r²SCAN gives a rhombohedral SrZrN2(10-14) slab (space group R-3m, no. 166) an ionization potential of 2.98 eV.
r²SCAN gives an alpha-NaFeO2-type SrHfN2(10-14) slab an ionization potential of 2.93 eV.
r2SCAN+rVV10 predicts that a cubic Ir(HF2)3(1 0 0) slab (space group Im-3, no. 204) has an ionization potential of 7.00 eV.
r²SCAN gives an orthorhombic KGa3O5(1 0 0) slab (space group Pna2_1, no. 33) an ionization potential of 5.82 eV.
r²SCAN predicts that a trigonal NiAs2O6(0001) slab (space group P-31m, no. 162) has an ionization potential of 6.57 eV.
r2SCAN+rVV10 predicts that the (110) surface of Mg2HgS3 (space group Cmc21) has an ionization potential of 6.60 eV.
r²SCAN gives a rhombohedral GaSi3C3N(11-20) slab (space group R3m, no. 160) an ionization potential of 5.27 eV.
r²SCAN predicts that an orthorhombic Hf2(CN2)N2(0 1 1) slab (space group Immm, no. 71) has an ionization potential of 5.50 eV.
r²SCAN predicts that an orthorhombic CaLuAlO4(1 2 1) slab (space group Pnma, no. 62) has an ionization potential of 5.78 eV.
r2SCAN+D4 gives a monoclinic ThGeSe3(0 0 1) slab (space group P2_1/m, no. 11) an ionization potential of 4.98 eV.
r²SCAN predicts that a rhombohedral Ba4PtO6(11-20) slab (space group R-3c, no. 167) has an ionization potential of 2.68 eV.
r²SCAN gives an orthorhombic KC2PO4N4H6(1 1 0) slab (space group Fdd2, no. 43) an ionization potential of 6.53 eV.